* Zn$_3$Cd$_5$Se$_4$Te$_4$ in No. 8: DFT-PBEsol median optical excitation energy 4.196 eV